Simulation summary

We ran PBEsol + Landauer transport on the CsCl-type NiAl(110)–O–CsCl-type NiAl(110) junction with 15.5 O atoms per nm² (bottom-to-top order, close-packed directions parallel) (remark: the same calculation in r2SCAN missed its lab check on sharp joins of pure metals; an idealized interface; a lower structure may exist) and found that its specific resistance is 7.68 fΩ m², its mean electron reflection probability is 88.8 % and its Landauer conductance per area is 0.1157 ×10¹⁵ S/m². When Pca2₁ ZrO2 with 6.25% Ti on the cation sites (Zr30Ti2O64 SQS supercell, one configuration, matched to the polar phase's (111) plane at -1% biaxial strain, own lowest-energy orientation) is calculated with HSE06 on r²SCAN+rVV10 geometries (remark: not checked against measurements), the energy relative to the polar Pca21 film is 0.0 meV per formula unit. We ran HSE06-D3(BJ)//r²SCAN+rVV10 on the reaction H2O(g) → OH* + H* (dissociative adsorption) at the two atoms of one dimer (bare Si and bare Si) on clean Si(001)-(2×1) surface (2.36 nm² surface cell) (remark: not checked against measurements) and found that its adsorption energy before reaction (negative if bound) is -0.89 eV and its reaction energy (from the separated reactants to the product) is -2.52 eV. We ran ωB97M-V//ωB97X-D3(BJ) on the reaction SeOF4(g) + e⁻ → SeOF3⁻(g) + F(g) (remark: not checked against measurements) and found that its thermochemical threshold energy at 0 K is -2.12 eV. We ran HSE06 (partly with r²SCAN force constants) + T-matrix and Boltzmann transport on a Ni interstitial in cubic BAs (1 × 10²⁰ neutral defects per cubic centimeter) (remark: the same calculation in r2SCAN missed its lab check) and found that its mean phonon-defect scattering rate from the force-constant change alone (1.5 THz) is 0.31 ns⁻¹, its mean phonon-defect scattering rate from the force-constant change alone (2 THz) is 1.1 ns⁻¹, its mean phonon-defect scattering rate from the force-constant change alone (3 THz) is 9.9 ns⁻¹, its mean phonon-defect scattering rate from the force-constant change alone (4 THz) is 69 ns⁻¹, its mean phonon-defect scattering rate from the force-constant change alone (6 THz) is 38 ns⁻¹ and its mean phonon-defect scattering rate from the force-constant change alone (8 THz) is 59 ns⁻¹. When the gas-phase dissociative ionization e⁻ + GeF4(OMe2) → GeF3(OMe2)⁺ + F + 2 e⁻ is calculated with PBE0-D3(BJ)//ωB97X-D3(BJ) (remark: not checked against measurements), the thermochemical threshold energy at 0 K is 12.10 eV. We ran r2SCAN meta-GGA on Cu on Ti's site in amorphous Ti42C17N41 (mean over sites) (remark: not checked against measurements; a learned potential made the glass; some hops differ from the host atom's; sites were chosen for an easy hop of the host's atom) and found that its binding energy to a neighbouring Ti vacancy (positive if they attract) is 0.34 eV. We ran r2SCAN meta-GGA on a free-standing (111) slab, 0.69 nm thick, of Al (space group Fm-3m) (3-atomic-layer slab, ordered Cl adsorption on the top side at 7.3 × 10¹⁴ atoms/cm², conduction along [10-1] at 300 K, site-projected within atomic spheres) (remark: partly reconstructed from the ideal cut; the adsorbed atoms are so close that they probably repel and overlap) and found that its share of the ballistic conductance (on the adsorbed Cl) is 6.3 %, its share of the ballistic conductance (layer 1 from the top) is 28.3 %, its share of the ballistic conductance (layer 2 from the top) is 32.2 % and its share of the ballistic conductance (layer 3 from the top) is 33.2 %. When a polar Pca2_1 Hf0.5Zr0.5O2(111) slab between the (0001) faces of two ruthenium electrodes shorted together (6 cation planes thick, ordered alloy, hcp Ru strained to fit the film, abrupt single-domain model, polarization counted from cubic fluorite, with 1/2 O removed and 1/2 N added for each outermost cation at its top interface, polarized toward the top interface) is calculated with r²SCAN+rVV10 (remark: not checked against measurements), the out-of-plane electric field in the film (negative if it opposes the polarization) is -1.1 MV/cm. When Au incorporated on the Mg sublattice in MgO (defect charge +1, spin moment 2 μB, phonon-electron scattering not included) is calculated with r²SCAN + T-matrix and Boltzmann transport (remark: this method missed its lab check on dopants that give free carriers; the defect's scattering is probably a little low; leaves out scattering by the defect's spin or reorientation), the threshold defect concentration (lowering the lattice thermal conductivity at 300 K by 10%) is 1.7e+19 cm⁻³ and the threshold defect concentration (lowering the lattice thermal conductivity at 300 K by 50%) is 2.8e+20 cm⁻³. When an m-HfO2 (-111) slab in vacuum (P21/c, 6 cation layers) (clean surfaces, 2 Sm substituting for Hf and 1 O vacancy per 44 Å² cell, dopants in the subsurface (second) cation layer) is calculated with one-shot HSE06 on r²SCAN+rVV10 orbitals and geometries (remark: the same calculation in r2SCAN+rVV10 missed its lab check), the segregation energy from the film's middle (negative if favorable) is -0.371 eV per Sm. When H interstitial in 5:1:6 (In:Ga:Zn) amorphous In-Ga-Zn oxide is calculated with HISS (remark: a learned potential made the glass; leaves out levels buried in the valence band), the standard deviation over sites of the filled Kohn-Sham level of H (charge -1) is 0.15 eV. When one Ir atom on free-standing monolayer 1H-MoSe2 with O in place of one Se of the upper face is calculated with r²SCAN+rVV10 (remark: not checked against measurements; a trap on the path costs more to leave; from below, a trap on the path costs more to leave), the barrier to pass through the sheet from where it lands (from above) is 0.75 eV and the barrier to pass through the sheet from where it lands (from below) is 1.07 eV. When the gas-phase reaction VO(OiPr)3 + H2O → VO(OH)(OiPr)2 + iPrOH is calculated with transition-state theory on ωB97M(2)//PBE0-D3(BJ) (remark: not checked against measurements; the barrier from the reactants' complex may be much higher), the log10 of the rate per molecule in s⁻¹ under 100 Pa of the co-reactant (200 °C) is -2.0, the log10 of the rate per molecule in s⁻¹ under 100 Pa of the co-reactant (300 °C) is -1.2 and the log10 of the rate per molecule in s⁻¹ under 100 Pa of the co-reactant (400 °C) is -0.6. When aqueous Si–N hydrolysis of the Si(OH)3-N(SiH3)2 cluster model of SiN_x with water as the attacking species (microsolvated by 3 additional waters, in pure water, associative channel) is calculated with B3LYP-D4/C-PCM (remark: this method missed its lab check; ωB97M-V's Si-N barriers are far below those from measured etch rates), the Gibbs energy rise at 25 °C (between the two points that set ωB97M-V's barrier) is 108.3 kJ/mol. We ran DD-RSH-CAM on Be incorporated on the In sublattice in bixbyite In2O3 (space group Ia-3) (Wyckoff 24d, CN = 6 (O), d_avg = 2.19 Å) and found that its distance from the Be atom to its nearest neighbour, O (charge +3) is 1.60 Å, its displacement of the Be atom from the lattice site (charge +3) is 0.91 Å, its distance from the Be atom to its nearest neighbour, O (charge +2) is 1.65 Å, its displacement of the Be atom from the lattice site (charge +2) is 0.73 Å, its distance from the Be atom to its nearest neighbour, O (charge +1) is 1.64 Å and its displacement of the Be atom from the lattice site (charge +1) is 0.61 Å.